Task: estimate the DFT-PBEsol result for SnGeC6 (P-42m).
Answer: B0 227 GPa

Q: What does DFT-PBEsol give for Ge6Si5Sn (No. 8) (uniaxial strain ε = +0.5% along [010])?
A: The maximum first-shell bond length around silicon is 2.441 angstrom and the average transverse strain is -0.105 %.

Q: What does DFT-PBEsol give for HfTiS4 (Pmmn)?
A: The formation energy is -1.35 eV per atom.

Q: What does DFT-PBE give for Hf2Se6Sn (No. 71)?
A: The maximum first-shell bond length around selenium is 3.091 angstrom.

In experiments on LaB6 (Pm-3m), the Poisson's ratio is 0.2 and the Debye temperature is 885 K.
Q: What does optB88-vdW give for LaB6 (Pm-3m)?
A: The ν_VRH is 0.204, the longitudinal acoustic velocity (polycrystalline average) is 8.555 km s⁻¹, the S-wave velocity of the polycrystalline material is 5.216 km s⁻¹ and the elastic-constant Debye temperature TD is 788.7 K.

Task: estimate the DFT-PBEsol result for GeN4Si2 (No. 6) (under an applied pressure of 1.5 GPa).
Answer: a-axis lattice constant 7.739 angstrom, lattice parameter b 2.961 angstrom, lattice constant c 7.748 angstrom, crystal density 3.983 g cm⁻³, average distance from each atom to its closest neighbor 1.751 angstrom and minimum distance from Si to its nearest neighbors 1.719 angstrom

Task: estimate the DFT-PBE result for Al2BaO6Sn (No. 155) (under an applied pressure of 4 GPa).
Answer: a-axis lattice constant 5.355 angstrom, lattice constant c 13.39 angstrom, crystal density 6.080 g cm⁻³, average distance from each atom to its closest neighbor 2.003 angstrom and avg. NN distance at the Sn site (3 neighbors) 2.069 angstrom

Task: estimate the DFT-PBE result for Fe3CdSn (R3m) (+1.5% biaxial strain in the (0001) plane, other dimensions held).
Answer: net magnetic moment μ 1.31 Bohr magnetons per atom